Simulation summary

With DD-PBE0 on HSE06 geometries, we obtain for Ni on Si's site in 4H-SiC (space group P63mc) (4H polytype, charge 0, spin 1, on the hexagonal site of Si, about Cs symmetry, nucleus: C with 3 Si at 1.87 to 1.91 Å and 1 Ni at 1.95 Å, 1.95 Å from the atom with the most spin, mean of 2 alike) an isotropic ¹³C hyperfine coupling a of 4.87 MHz, an axial ¹³C hyperfine coupling b (A∥ = a + 2b) of -3.60 MHz and a net spin on the atom (in its Voronoi cell) of 0.045 electrons.